First-principles data

rev-vdW-DF2 predicts that Pt in place of one Si atom 0.4 Å below the Si-terminated NbSi2(10-12) surface (remark: this method missed its lab check on pure metals) has a substitutional energy of Pt at the Si site (μ_Pt and μ_Si from the pure solids) of 0.50 eV and a segregation energy relative to the equivalent site 4.1 Å below the surface (negative if this site is favored) of -0.60 eV. RPBE on rescaled rev-vdW-DF2 geometries gives a single Ti-for-Al substitution 2.5 Å under the mixed Al–Sc termination of Al₃Sc(111) (remark: the same calculation in rev-vdW-DF2 missed its lab check on pure metals) a substitutional energy of Ti at the Al site (μ_Ti and μ_Al from the pure solids) of 0.72 eV and a segregation energy relative to the equivalent site 4.9 Å below the surface (negative if this site is favored) of -0.07 eV. rev-vdW-DF2 predicts that the Rh(100) slab with a single Ti-for-Rh substitution at 3.7 Å depth (remark: this method missed its lab check on pure metals) has a substitutional energy of Ti at the Rh site (μ_Ti and μ_Rh from the pure solids) of -2.22 eV. rev-vdW-DF2 gives the (112) slab of tetragonal WSi₂ with one Ti atom substituted at the W site 1.2 Å below its Si-terminated surface (remark: this method missed its lab check on pure metals) a substitutional energy of Ti at the W site (μ_Ti and μ_W from the pure solids) of -0.65 eV and a segregation energy relative to the equivalent site 5.1 Å below the surface (negative if this site is favored) of -0.29 eV. r2SCAN+rVV10 on rescaled rev-vdW-DF2 geometries gives Cl substituting for one Si atom at a depth of 2.5 Å in Ni/Si-terminated NiSi(111) (axis convention b < a < c) (remark: the same calculation in rev-vdW-DF2 missed its lab check on pure metals) a Cl-for-Si substitutional energy with μ(Cl) = E(HCl, gas) − ½E(H₂, gas) and μ(Si) = E(solid Si) per atom of 3.25 eV and a segregation energy relative to the equivalent site 4.9 Å below the surface (negative if this site is favored) of 0.05 eV. r2SCAN+rVV10 on rescaled rev-vdW-DF2 geometries predicts that the Sn_Ta defect 4.0 Å beneath the Al-terminated (110) surface of Al₃Ta (Sn shifts off the site during geometry optimization) (remark: the same calculation in rev-vdW-DF2 missed its lab check on pure metals) has an energy change on replacing one tantalum atom with tin (source: solid α-tin, sink: solid tantalum) of 3.22 eV. r2SCAN+rVV10 on rescaled rev-vdW-DF2 geometries gives TiSi₂(111) (Strukturbericht C54, Si termination) with O on one top-plane Si site (cell edges a₀ < b₀ < c₀, O sits off the site in the optimized structure) (remark: the same calculation in rev-vdW-DF2 missed its lab check on pure metals; the clean surface is partly reconstructed) an O_Si defect formation energy with chemical potentials from gas-phase H₂O minus H₂ for O and the elemental solid for Si of -0.97 eV and a segregation energy relative to the equivalent site 4.4 Å below the surface (negative if this site is favored) of -2.58 eV. rev-vdW-DF2 gives the W(110) slab with a single Ta-for-W substitution at 4.4 Å depth (remark: this method missed its lab check on pure metals) a substitutional energy of Ta at the W site (μ_Ta and μ_W from the pure solids) of -0.49 eV. BEEF-vdW on rescaled rev-vdW-DF2 geometries gives one Ge atom in Cu(100) (substitutional site, top surface layer) (remark: the same calculation in rev-vdW-DF2 missed its lab check on pure metals) a substitutional energy of Ge at the Cu site (μ_Ge and μ_Cu from the pure solids) of -0.44 eV and a segregation energy relative to the equivalent site 5.4 Å below the surface (negative if this site is favored) of -0.45 eV. r2SCAN+rVV10 on rescaled rev-vdW-DF2 geometries predicts that the Mo(100) slab with a single Sn-for-Mo substitution at 3.0 Å depth (remark: the same calculation in rev-vdW-DF2 missed its lab check on pure metals) has an energy change on replacing one molybdenum atom with tin (source: solid α-tin, sink: solid molybdenum) of 0.51 eV and a segregation energy relative to the equivalent site 4.6 Å below the surface (negative if this site is favored) of -0.46 eV. rev-vdW-DF2 gives the Ru(10-10) slab with a single Cu-for-Ru substitution at 3.0 Å depth (remark: this method missed its lab check on pure metals) a substitutional energy of Cu at the Ru site (μ_Cu and μ_Ru from the pure solids) of 0.98 eV and a segregation energy relative to the equivalent site 4.6 Å below the surface (negative if this site is favored) of 0.13 eV. RPBE on rescaled rev-vdW-DF2 geometries predicts that Ni in place of one Mo atom 0.1 Å below the Mo/Si-terminated tetragonal MoSi2(110) surface (remark: the same calculation in rev-vdW-DF2 missed its lab check on pure metals) has a substitutional formation energy referenced to ferromagnetic solid Ni and to solid Mo of -0.53 eV and a segregation energy relative to the equivalent site 4.6 Å below the surface (negative if this site is favored) of -2.61 eV. BEEF-vdW on rescaled rev-vdW-DF2 geometries predicts that Pd in place of one Ir atom 2.2 Å below the Ir(111) surface (remark: the same calculation in rev-vdW-DF2 missed its lab check on pure metals) has a substitutional energy of Pd at the Ir site (μ_Pd and μ_Ir from the pure solids) of 0.45 eV and a segregation energy relative to the equivalent site 4.4 Å below the surface (negative if this site is favored) of -0.03 eV. r2SCAN+rVV10 on rescaled rev-vdW-DF2 geometries predicts that B substituting for one Co atom 4.0 Å beneath the (0001) surface of ferromagnetic Co (remark: the same calculation in rev-vdW-DF2 missed its lab check on pure metals) has a formation energy of substitutional B on the Co site relative to BH₃(g) − 3/2 H₂(g) and ferromagnetic Co(s) of -0.04 eV. RPBE on rescaled rev-vdW-DF2 geometries predicts that Ni in place of one Ti atom 4.0 Å below the Al-terminated Al3Ti(110) surface (remark: the same calculation in rev-vdW-DF2 missed its lab check on pure metals) has a substitutional formation energy referenced to ferromagnetic solid Ni and to solid Ti of 0.78 eV. RPBE on rescaled rev-vdW-DF2 geometries predicts that As in place of one Ni atom 4.2 Å below the Al/Ni-terminated NiAl(110) surface (remark: the same calculation in rev-vdW-DF2 missed its lab check on pure metals) has a formation energy of substitutional As on the Ni site relative to AsH₃(g) − 3/2 H₂(g) and ferromagnetic Ni(s) of 2.25 eV. r2SCAN+rVV10 on rescaled rev-vdW-DF2 geometries gives the Pd(111) slab with a single Cu-for-Pd substitution at 4.5 Å depth (remark: the same calculation in rev-vdW-DF2 missed its lab check on pure metals) a substitutional energy of Cu at the Pd site (μ_Cu and μ_Pd from the pure solids) of -0.27 eV. r2SCAN+rVV10 on rescaled rev-vdW-DF2 geometries predicts that Si in place of one Ru atom 1.3 Å below the Al-terminated RuAl(100) surface (remark: the same calculation in rev-vdW-DF2 missed its lab check on pure metals) has a substitutional energy of Si at the Ru site (μ_Si and μ_Ru from the pure solids) of 1.54 eV and a segregation energy relative to the equivalent site 4.3 Å below the surface (negative if this site is favored) of 0.92 eV. RPBE on r2SCAN geometries gives substitutional titanium on an tantalum site in a-Cu₅₀Ta₅₀ (site-averaged) (remark: not checked against measurements; a learned potential made the glass; only 2 sites gave a value) a substitutional formation energy referenced to bulk Ti and bulk Ta of -0.21 eV. RPBE on rescaled rev-vdW-DF2 geometries gives one tin atom incorporated on the silicon sublattice in the outermost plane of the silicon-terminated (111) face of CoSi₂ (remark: the same calculation in rev-vdW-DF2 missed its lab check on pure metals; the thin clean slab is slightly more stable with its upper planes slid) an energy change on replacing one silicon atom with tin (source: solid α-tin, sink: solid silicon) of 0.01 eV and a segregation energy relative to the equivalent site 6.1 Å below the surface (negative if this site is favored) of -1.79 eV.